Computed values

We ran LDA on Ag5Pd3Al in Imm2 (+2.4% biaxial strain in the (010) plane) and found that its near-Fermi-level density of states (DOS, window half-width ≈ 0.2 eV) is 0.311 states/eV per atom.
When GST124 in R-3m (under biaxial strain of +3% in the (0001) plane) is calculated with revTPSS, the near-Fermi-level density of states (DOS, window half-width ≈ 0.2 eV) is 0.460 states/eV per atom.
When SnAsO4 in I-4m2 is calculated with optB88-vdW, the near-Fermi-level density of states (DOS, window half-width ≈ 0.2 eV) is 0.170 states/eV per atom.
When rutile ruthenium oxide (under biaxial strain of +1% in the (110) plane) is calculated with WC, the near-Fermi-level density of states (DOS, window half-width ≈ 0.2 eV) is 0.594 states/eV per atom.
When NiCaO2 in P4/mmm (P = 8 GPa) is calculated with LDA, the near-Fermi-level density of states (DOS, window half-width ≈ 0.2 eV) is 0.660 states/eV per atom.
When Ir8W in I4/mmm is calculated with MVS, the near-Fermi-level density of states (DOS, window half-width ≈ 0.2 eV) is 0.666 states/eV per atom.
When CaMnAs2 in I4/mmm (at 1.5 GPa) is calculated with r2SCAN, the near-Fermi-level density of states (DOS, window half-width ≈ 0.2 eV) is 0.131 states/eV per atom and the largest local magnetic moment (spin contribution) is 3.495 Bohr magnetons.
We ran optB88-vdW on IrFeYSi2 in I-4m2 and found that its near-Fermi-level density of states (DOS, window half-width ≈ 0.2 eV) is 0.441 states/eV per atom.
When L12 Ir3Ti in Pm-3m is calculated with HISS, the near-Fermi-level density of states (DOS, window half-width ≈ 0.2 eV) is 0.410 states/eV per atom and the mean carrier speed at the Fermi energy is 6.207 10⁵ m/s.
We ran LDA on Zr3Nb3Ir2 in Pmm2 (+2.25% shear strain between [100] and [001]) and found that its near-Fermi-level density of states (DOS, window half-width ≈ 0.2 eV) is 0.851 states/eV per atom.
When SnMo3Nb3Ge in R3 is calculated with r2SCAN+rVV10, the near-Fermi-level density of states (DOS, window half-width ≈ 0.2 eV) is 0.377 states/eV per atom.
When A7 phosphorus (under biaxial strain of -2% in the (0001) plane) is calculated with r2SCAN+D3(BJ), the near-Fermi-level density of states (DOS, window half-width ≈ 0.2 eV) is 0.175 states/eV per atom, the mean carrier speed at the Fermi energy is 7.081 10⁵ m/s, the strain energy E_s is 9.636 meV atom⁻¹ and the mean in-plane normal stress in the tension-positive convention is -4.998 GPa.